Calculated properties

Q: What does PET-OMAD-S (machine-learned potential) give for orthorhombic MgTi2O4 (Cmcm, orthorhombic) (biaxially strained by +1.5% in the (001) plane)?
A: The E_strain is 5.085 meV/atom and the avg. in-plane stress (+ = tension) is 5.638 GPa.

Q: What does r2SCAN-L give for LaY2O4 (Cmcm) (+1.5% biaxial strain in the (001) plane) (remark: doubtful: the average over energy may be far from the value at the Fermi level itself, and can even change the other way)?
A: The density of states within about 0.4 eV of the Fermi energy is 0.263 states/eV per atom.

Q: What does r2SCAN meta-GGA give for tetragonal CrRh4CoAl2 (P4/mmm, tetragonal)?
A: The average volume per atom is 13.2 Å^3/atom.

Q: What does HSE06 hybrid DFT give for tetragonal In4B2Sb3As3 (P-4m2, tetragonal) (remark: doubtful: it includes the strain energy of another functional's geometry)?
A: The E_f is 0.12 eV/atom.

Task: estimate the DFT (PBEsol) result for monoclinic V4Pd4AgAu3 (C2, monoclinic) (biaxially strained by +1% in the (001) plane) (remark: doubtful).
Answer: cell parameter a 9.217 Å, b-axis lattice constant 8.323 Å, unit cell dimension c 4.714 Å, D_calc 12.44 g/cc, average nearest-neighbour interatomic distance 2.699 Å and min. V–1NN distance 2.692 Å

Q: What does PBEsol+DMFT give for orthorhombic TaMoAsP (Imm2, orthorhombic) (+0.75% axial strain in the [100] direction)?
A: The calculated band-gap energy is 0.00 eV.

Q: What does PET-OMat-S (machine-learned potential) give for Sn2Cd3S3Se2 (R3m)?
A: The average volume per atom is 30.8 Å^3/atom.

Q: What does r2SCAN meta-GGA give for PtAgCu2 (Pmm2)?
A: The E_f is 0.00 eV/atom.

Q: What does HSE06 hybrid DFT give for H4MnAs3NS6 (R3) (+0.75% biaxial strain in the (0001) plane)?
A: The CBM effective mass is 0.90 m₀.

Task: estimate the r2SCAN meta-GGA result for monoclinic AgCu2In5 (Cm, monoclinic).
Answer: density of states within about 0.2 eV of the Fermi energy 0.312 states/eV per atom

Task: estimate the DFT (PBEsol) result for orthorhombic BaCoBi2 (Cmcm, orthorhombic) (FM).
Answer: average volume per atom 27.5 Å^3/atom

Q: What does CHGNet 0.3.0 (machine-learned potential) give for tetragonal UIr2Ge2 (I4/mmm, tetragonal) (biaxially strained by +1% in the (001) plane) (remark: not the ground state)?
A: The E_strain is 1.018 meV/atom and the avg. in-plane stress (+ = tension) is 0.789 GPa.

Task: estimate the DFT-LDA result for monoclinic Ga6NPAs4 (Pm, monoclinic).
Answer: average volume per atom 19.6 Å^3/atom

Q: What does r2SCAN meta-GGA give for trigonal CuZnO2 (P3m1, trigonal) (+1% axial strain in the [1-100] direction)?
A: The mean transverse normal strain is -0.395 %.

Q: What does WC give for tetragonal HfFePtSi2 (I-4m2, tetragonal) (constrained to the HfFeNiSi2 lattice)?
A: The density of states within about 0.2 eV of the Fermi energy is 0.406 states/eV per atom.

Task: estimate the HSE06 hybrid DFT result for tetragonal MnPt5Zn4 (P4/mmm, tetragonal).
Answer: net spin moment 0.47 μB/atom